Calculated properties

Ni3Co2 (Cmmm, No. 65)
functional: r2SCAN
lowest optical phonon at the zone centre (negative if imaginary): -85.59 cm⁻¹